DFT results

| formula | symmetry | case | method | remark | result |
|---|---|---|---|---|---|
| trigonal Al2Fe9Si | P-3m1, No. 164 | - | PBEsol | - | near-Fermi-level density of states (DOS, window half-width ≈ 0.4 eV) 0.744 states/eV per atom; spin polarization near EF -29.59 %; shear modulus (VRH average) 64.62 GPa; modulus of elasticity (Hill average) 174.1 GPa; elastic constant C11 336.7 GPa; elastic constant C12 135.3 GPa |
| Ni2Pt | P-3m1 | on the lattice of Ir2Pt | PET-OMat-S (machine-learned potential) | - | shear modulus (VRH average) 48.29 GPa; modulus of elasticity (Hill average) 121.1 GPa; elastic constant C11 184.2 GPa; elastic constant C12 59.69 GPa; elastic constant C13 35.25 GPa; elastic constant C33 127.9 GPa |
| monoclinic TiHf2Se4Te2 | Cm, No. 8 | - | MS-B86bl | doubtful: it includes the strain energy of another functional's geometry | enthalpy of formation -1.08 eV per atom |
| monoclinic SnAgFrCl2F4 | C2, No. 5 | biaxial ε∥ = -0.8%, (001) plane | HSE06 | - | calculated electronic band gap 4.37 eV |
| AlCo3 | Pm-3m | +3% biaxial strain in the (001) plane, other dimensions held | PET-OMat-S (machine-learned potential) | - | energy relative to the unstrained structure 21.70 meV atom⁻¹; mean in-plane stress (negative in compression) 9.591 GPa |
| monoclinic AuRb2Cs2Br2Cl | P2/m, No. 10 | - | HSE06 | - | calculated min. direct gap 4.139 eV |
| hexagonal Ga2Te3 | P61, No. 169 | - | r2SCAN | - | average volume per atom 32.2 A^3/atom |
| cubic NiAuRb2F6 | Fm-3m, No. 225 | - | r2SCAN | - | calculated electronic band gap 0.00 eV |
| Sn3PtS2Se6 | P2/m | - | HSE06+D3 | - | ρ_calc 6.133 g/cm3; nearest-neighbor distance averaged over all atoms 2.576 Å; lattice parameter a 6.459 Å; lattice constant b 3.729 Å; lattice constant c 12.25 Å; angle β between the conventional lattice vectors a and c 91.12 degrees |
| rhombohedral Sn3In2Pd3 | R-3m, No. 166 | at 20 GPa | HSE06 | - | calculated electronic band gap 0.00 eV |
| rhombohedral InSbF6 | R-3, No. 148 | - | rSCAN | - | me* 0.82 mₑ |
| monoclinic Al2In4Y3 | C2/m, No. 12 | - | r2SCAN | doubtful | near-Fermi-level density of states (DOS, window half-width ≈ 0.2 eV) 0.333 states/eV per atom |
| cubic SnInCu | F-43m, No. 216 | - | PBEsol | - | enthalpy of formation -0.03 eV per atom |
| rhombohedral AuPd2Nb | R-3m, No. 166 | in the VPd2Au lattice | r2SCAN | - | bulk modulus K 248 GPa |
| tetragonal Cu2Pt3Fe | P4/mmm, No. 123 | - | SOGGA | - | near-Fermi-level density of states (DOS, window half-width ≈ 0.2 eV) 0.553 states/eV per atom; spin polarization near EF -46.43 %; maximum spin magnetic moment on a single atom 3.133 μ_B |
| orthorhombic PbGe11 | C222, No. 21 | - | GFN1-xTB (tight binding) | without LO-TO splitting | top zone-centre optical mode 219 cm⁻¹ |